Compound; Space group; Theory; Result; measured
La4Ag3In; R-3m; r2SCAN; "5s orbital population per In atom (occupied states) 1.2; EF-referenced center of mass of the occupied In 5s partial DOS -5.42 eV; 5p orbital population per In atom (occupied states) 2.3; EF-referenced center of mass of the occupied In 5p partial DOS -1.39 eV"; -
CsNbV2O8; P2_1/m; r2SCAN; "average Bader charge of Cs 0.92 e; average Bader charge of Nb 2.96 e; average Bader charge of V 2.28 e; average Bader charge of O -1.05 e"; -
Ti7Nb3Ga3Sb3; P-62m; r2SCAN; heat of formation -0.5 eV atom⁻¹; -
Mg2MnTaO6; P21/m; r2SCAN+U; magnitude of the spin contribution to the manganese magnetic moment in the presence of SOC 3.36 μB; -
Ra2NpAmO6; Fm-3m; r2SCAN; ΔE to next VB (same spin) 0.22 eV; -
TiNbN; Pmmn; r2SCAN; "Ti–N nearest-neighbor distance 2.06 Å; Nb–N nearest-neighbor distance 2.19 Å"; -
MnP3O9; P-1; r2SCAN+U; maximum spin moment within an atomic sphere 3.32 μB; -
Sr2Pt4Sn3Bi; P-4m2; r2SCAN; heat of formation -0.8 eV atom⁻¹; -
HgV2Cl4; C2/m; r2SCAN+U+rVV10; "principal EFG component Vzz at the V site -0.182 ×10²¹ V/m²; electric field gradient asymmetry η at the vanadium nucleus 0.73; magnitude of CQ(V) 0.229 MHz; highest zero-field quadrupole resonance frequency of the V nuclei 0.046 MHz"; -
CaMnIrSi2; I-4m2; r2SCAN; volume per atom 17 Å3/atom; -
Sc2CuAuC; P4/mmm; r2SCAN; "mean Bader atomic volume of scandium 10.5 Å³; mean Bader atomic volume of copper 14.1 Å³; mean Bader atomic volume of gold 29.8 Å³; mean Bader atomic volume of carbon 13.4 Å³"; -
CaSeO4; I4_1/amd; r2SCAN; heat of formation -1.8 eV atom⁻¹; CaSeO4 (phase not stated): formation enthalpy = -1112.1 kJ/mol (powder, 298 K, solution calorimetry)